Crystal  Space group  Case  Method  Remark  Result
Cu4MgP2(001)  P42/mnm  slab thickness = 9.3 Å  r2SCAN meta-GGA  -  average nearest-neighbor distance ⟨dNN⟩ 2.311 Å; distance between the top and bottom atomic planes of the slab 7.904 Å; minimum interatomic distance 2.224 Å
Pd3SiSr  P4/nmm  -  DFT-LDA  -  N(E) within ~0.4 eV of EF 0.407 states/eV per atom
Rb2Se5  C2/m  -  WC  -  hole eff. mass (directional harmonic avg.) 0.468 m_0; Voigt–Reuss–Hill shear modulus 11.28 GPa; VRH Young's modulus 28.64 GPa; ν_VRH 0.270; longitudinal wave speed cL in a polycrystal 2.844 km s⁻¹
Ca2N3Nb  C2/c  -  TPSS  -  calculated minimum vertical band gap 1.621 eV
NbPtSi(010)  Pnma  slab thickness = 3.8 Å  BEEF-vdW  doubtful: it includes the strain energy of another functional's geometry  surface energy per unit area 2.26 J/m2
C2Co3Cr4Ir  Cm  -  SevenNet-l3i5 (machine-learned potential)  -  enthalpy of formation -0.04 eV per atom
MoNi2Ru2(110)  I4mm  slab thickness = 3.7 Å  r2SCAN meta-GGA  -  calculated energy band gap 0.00 eV
LaYOs4  F-43m  Sr substituting for Y, 1 in 4  AM05  -  N(E) within ~0.4 eV of EF 1.113 states/eV per atom